wurtzite InAs, +1.6% uniaxial strain parallel to [0001] / GGA-PBEsol / lowest optical phonon frequency at Γ (imaginary shown as negative): 39.99 cm^-1
TaRhNiAu intermetallic in I-4m2 / HSE / lowest optical phonon frequency at Γ (imaginary shown as negative): 91.78 cm^-1
ordered Mg0.5Zn0.5SnSb2 in I-4, at p = 4.5 GPa / r²SCAN / lowest optical phonon frequency at Γ (imaginary shown as negative): 31.72 cm^-1
CaC2-type YC2 / PET-OMat-S (machine-learned potential) / lowest optical phonon frequency at Γ (imaginary shown as negative): 315.8 cm^-1
potassium lead iridium hydride (KPbIrH6) in F-43m / GGA-PBEsol / lowest optical phonon frequency at Γ (imaginary shown as negative): 52.61 cm^-1 / orientationally averaged electronic relative permittivity εr,∞: 5.564 / directionally averaged long-wavelength refractive index: 2.359 / birefringence Δn (ne − no): 0.000
Pt3Au2Cu in P-3m1, -1% uniaxial strain along [1-100] / GGA-PBEsol / lowest optical phonon frequency at Γ (imaginary shown as negative): 29.37 cm^-1
Ag3CuAu2Sn2 in Amm2 / GGA-PBEsol / lowest optical phonon frequency at Γ (imaginary shown as negative): 31.32 cm^-1
PbGe in C2/m, at 2 GPa / r²SCAN / lowest optical phonon frequency at Γ (imaginary shown as negative): 24.09 cm^-1
TiAuIn2 intermetallic in P4/mmm, -3.6% uniaxial strain parallel to [001] / HSE / lowest optical phonon frequency at Γ (imaginary shown as negative): 53.94 cm^-1
TlPF4 in C2 / GGA-PBEsol / lowest optical phonon frequency at Γ (imaginary shown as negative): 38.31 cm^-1 / orientationally averaged electronic relative permittivity εr,∞: 2.649 / directionally averaged long-wavelength refractive index: 1.628
TaPt2SSe5 in P3m1, under biaxial strain of -1.6% in the (0001) plane / rVV10 / lowest optical phonon frequency at Γ (imaginary shown as negative): 19.37 cm^-1
indium gallium phosphide (InGa2P3) in I-4m2, at p = 4 GPa / GFN1-xTB (tight binding) / lowest optical phonon frequency at Γ (imaginary shown as negative): 60.58 cm^-1